DFT results

crystal; case; method; remark; share of the named motion in the band [%]
aminated monoclinic HfO2(001) covered with bridging NH2 (3.8 per nm²) and bridging OH (3.8 per nm²); "band of the bend of OH bonded to two Hf and Mo (the lower in wavenumber of 2 such; 2 modes per cell) at the reacting site after the step N-H* + MoO2Cl2 → N-MoO2Cl* + HCl, 1.1 nm² cell"; r²SCAN+rVV10; "the product may have lower forms; less sure, as it couples to atoms that were held"; 45
2×1-reconstructed (100) face of germanium with one hydrogen atom chemisorbed on every dimer atom; "band of the skeletal bend at N bonded to two C and Ge (mixed with the motion of the slab's own bonds; skeletal bend at Ge bonded to three Ge and N; the lower in wavenumber of 2 such; one mode per cell) at the reacting site after the step Ge-H* + Hf(NEtMe)4 → Ge-NEtMe* + HfH(NEtMe)3, 1.3 nm² cell"; r²SCAN+rVV10; the product may have lower forms; 26
OH-terminated α-cristobalite SiO2(101) with 4.9 single Si-OH groups per nm²; "band of the bend of OH bonded to Si (the lower in wavenumber of 2 such; one mode per cell) at the reacting site after the step Mg-O-H* + Hf(NMe2)4 → Mg-O-Hf(NMe2)3* + HNMe2 (earlier: MgCp2 binds at O-H and loses Cp as CpH, then H2O replaces the grafted group's Cp with OH, releasing CpH), 1.6 nm² cell"; r²SCAN+rVV10; the product may have lower forms; 79
β-phase Si3N4 (0001) surface with areal densities of 6.0 NH2/nm² and 6.0 NH/nm²; "band of the twist of NH2 bonded to Hf and Si (mixed with the wag of NH2 bonded to Hf and Si; the higher in wavenumber of 2 such; one mode per cell) at the reacting site after the step N-HfCl(NH2)2* + NH3 → N-Hf(NH2)3* + HCl (earlier: HfCl4 binds at N-H and loses Cl as HCl, then NH3 replaces the grafted group's Cl with NH2, releasing HCl (twice)), 1.5 nm² cell"; r²SCAN+rVV10; the product may have lower forms; 48